Calculated properties

When the Mg interstitial in C1 N4 Si2 (space group Aea2, no. 41) is calculated with G0W0@r2SCAN + r2SCAN relaxation energies (remark: a lower state may be missing; the carriers may be the host's own; the host's gap may be too narrow; not converged with the cell's size; not checked against measurements), the trap level E_t − E_v (+/2+) is 4.00 eV.

We ran rev-vdW-DF2 on the Hf adatom defect in free-standing monolayer MoTe2 (2H phase) (remark: such values missed their lab check) and found that its trap level E_t − E_v (+/2+) is -0.49 eV, its trap depth E_c − E_t (+/2+) is 1.60 eV and its (+2/+1) charge transition level relative to the vacuum level is -5.57 eV.

When the Ni interstitial in c-BN is calculated with HSE06 (remark: a lower state may be missing; less sure for a partly filled d or f shell; the host's gap may be too narrow; this method missed its lab check), the trap level E_t − E_v (+/2+) is 1.66 eV, the trap depth E_c − E_t (+/2+) is 4.13 eV, the trap level E_t − E_v (0/+) is 1.92 eV and the trap depth E_c − E_t (0/+) is 3.87 eV.

When substitutional Ag on the In site in zinc-blende InP (space group F-43m, no. 216) is calculated with HSE06 (remark: less sure for a partly filled d or f shell), the trap level E_t − E_v (-/0) is 0.32 eV, the trap depth E_c − E_t (-/0) is 1.10 eV, the trap level E_t − E_v (2-/-) is 0.74 eV and the trap depth E_c − E_t (2-/-) is 0.68 eV.

We ran HSE06 on substitutional In on the Nb site in ferroelectric LiNbO3 (remark: the host's gap is unsure) and found that its trap level E_t − E_v (2-/+) is 1.40 eV and its trap depth E_c − E_t (2-/+) is 3.83 eV.

When substitutional Y on the Ti site in anatase TiO2 (space group I4_1/amd, no. 141) is calculated with DD-RSH-CAM (remark: this method missed its lab check), the trap level E_t − E_v (-/0) is 1.74 eV and the trap depth E_c − E_t (-/0) is 2.92 eV.

We ran DD-r2SCAN on substitutional Hg on the Si site in quartz (SiO2) (space group P3_221, no. 154) (N↑ − N↓ equivalent to 1 μB at q = -1 and 0 μB at q = -2, higher-lying local minimum at q = -2) and found that its trap level E_t − E_v (2-/-) is 5.60 eV and its trap depth E_c − E_t (2-/-) is 4.98 eV.

We ran DD-r2SCAN on a N antisite on the Ga site in wurtzite GaN (N↑ − N↓ equivalent to 0 μB at q = +2 and 1 μB at q = +1, higher-lying local minimum at q = +1) and found that its trap level E_t − E_v (+/2+) is 1.18 eV and its trap depth E_c − E_t (+/2+) is 2.51 eV.

We ran HSE06 on the W interstitial in rutile GeO2 (remark: a lower state may be missing; spin-orbit coupling matters here, and is left out; less sure for a partly filled d or f shell; the host's gap may be too narrow; this method missed its lab check) and found that its trap level E_t − E_v (2+/3+) is 2.75 eV and its trap depth E_c − E_t (2+/3+) is 1.05 eV.

When the Ti-F pair (Ti_Hf–F_i) in monoclinic HfO2 (space group P2_1/c, no. 14) (lowest formation energy configuration for each q) is calculated with DD-r2SCAN (remark: the pair may not be bound; not checked against measurements), the trap level E_t − E_v (3-/2-) is 5.86 eV, the pressure coefficient of the (-2/-3) transition level relative to the valence band maximum is 42 meV/GPa and the pressure coefficient of the (-2/-3) transition level relative to the conduction band, as depth below the CBM is -34 meV/GPa.

When substitutional K on the In site in bixbyite In2O3 (lattice site of multiplicity 8 and Wyckoff letter a, bonded to 6 O, bond lengths averaging 2.18 Å) is calculated with DD-RSH-CAM (remark: the host's gap may be too wide), the trap level E_t − E_v (2-/-) is 2.25 eV and the trap depth E_c − E_t (2-/-) is 1.42 eV.

We ran r2SCAN on the O-P pair (O_C–P_Si) in 4H-SiC (lowest formation energy configuration for each q) (remark: the pair may not be bound; one charge would lose its carrier to a band; not checked against measurements) and found that its trap level E_t − E_v (2+/3+) is -0.14 eV, its pressure coefficient of the (+3/+2) transition level relative to the valence band maximum is 5 meV/GPa and its pressure coefficient of the (+3/+2) transition level relative to the conduction band, as depth below the CBM is -3 meV/GPa.

When a vacancy of S in free-standing monolayer WSSe (Janus 2H) is calculated with rev-vdW-DF2 (remark: such values missed their lab check), the trap level E_t − E_v (-/0) is 1.71 eV, the trap depth E_c − E_t (-/0) is 0.04 eV and the (0/-1) charge transition level relative to the vacuum level is -3.93 eV.

We ran r2SCAN on O interstitial in 5:1:3 (In:Ga:Zn) amorphous In-Ga-Zn oxide (at a site where it rests at charge 0 as a peroxide ion, with O bonded to Ga at 1.92 Å, In at 2.46 Å, In at 2.61 Å, and O bonded to Zn at 2.11 Å, In at 2.15 Å) (remark: a learned potential made the glass; not checked against measurements, and a related check on crystals missed; one site in one model) and found that its trap level E_t − E_v (2-/0) is 0.31 eV.

When substitutional Ti on the Zn site in Ga1 In1 O4 Zn1 (space group R3m, no. 160) is calculated with r2SCAN with HSE06 band edges + a polaron self-interaction correction (remark: less sure for a partly filled d or f shell; the host's gap may be too narrow; this method missed its lab check), the trap level E_t − E_v (+/2+) is 2.91 eV and the trap depth E_c − E_t (+/2+) is 0.11 eV.

When the Co interstitial in wurtzite AlN (space group P6_3mc, no. 186) is calculated with G0W0@r2SCAN + r2SCAN relaxation energies (remark: a lower state may be missing; less sure for a partly filled d or f shell; the host's gap may be too narrow; not converged with the cell's size; not checked against measurements), the trap level E_t − E_v (-/0) is 5.06 eV.

We ran r2SCAN with HSE06 band edges on substitutional Si on the O site in trigonal YOF (remark: the host's gap may be too narrow; the carriers probably lie mostly on the host's atoms) and found that its trap level E_t − E_v (2-/-) is 4.89 eV and its trap depth E_c − E_t (2-/-) is 1.74 eV.

We ran DD-RSH-CAM on substitutional W on the Zn site in cubic ZnSe (remark: spin-orbit coupling matters here, and is left out; less sure for a partly filled d or f shell; a charge may not be stable) and found that its trap level E_t − E_v (-/0) is 3.06 eV and its trap depth E_c − E_t (-/0) is 0.02 eV.

We ran dielectric-dependent range-separated hybrid r2SCAN on adsorbed Se atom (Se_ad) on free-standing monolayer 1T-HfSe2 (remark: one charge is never the lowest in HSE06 (negative U); a charge is only barely stable; such values missed their lab check) and found that its trap level E_t − E_v (+/2+) is 0.12 eV, its trap depth E_c − E_t (+/2+) is 1.94 eV and its (+2/+1) charge transition level relative to the vacuum level is -6.37 eV.

When the In adatom defect in free-standing monolayer MoS2 (2H phase) is calculated with HSE06 (remark: depends on the cell's size; such values missed their lab check), the trap level E_t − E_v (0/+) is 1.72 eV, the trap depth E_c − E_t (0/+) is 0.51 eV and the (+1/0) charge transition level relative to the vacuum level is -4.66 eV.

We ran DD-PBE0 on r2SCAN geometries on an added Bi atom in organosilicate glass (SiCOH), methyl-to-silicon ratio 2:3 (average of the lowest-energy sites of the cells) (remark: not checked against measurements; the glass is a bond-switching model) and found that its trap level E_t − E_v (+/2+) is 3.10 eV, its trap level E_t − E_v (0/+) is 4.91 eV and its trap level E_t − E_v (-/0) is 7.45 eV.

When the P interstitial in polar orthorhombic ZrO2 is calculated with r2SCAN with HSE06 band edges (remark: a lower state may be missing; the host's gap may be too narrow), the trap level E_t − E_v (+/3+) is 3.51 eV and the trap depth E_c − E_t (+/3+) is 1.99 eV.

We ran G0W0@r2SCAN + r2SCAN+rVV10 relaxation energies on substitutional Gd on the W site in tungstenite (WS2) (space group P6_3/mmc, no. 194) (remark: the carriers may be the host's own; not converged with the cell's size; not checked against measurements; 4f levels left out) and found that its trap level E_t − E_v (2-/-) is 0.94 eV.

When the Se vacancy (V_Se) in a free-standing puckered GeSe monolayer is calculated with r2SCAN+rVV10 (remark: an unsure charge correction; such values missed their lab check), the trap level E_t − E_v (+/2+) is -0.51 eV, the trap depth E_c − E_t (+/2+) is 2.12 eV, the (+2/+1) charge transition level relative to the vacuum level is -5.50 eV, the trap level E_t − E_v (2-/-) is 1.43 eV, the trap depth E_c − E_t (2-/-) is 0.18 eV and the (-1/-2) charge transition level relative to the vacuum level is -3.56 eV.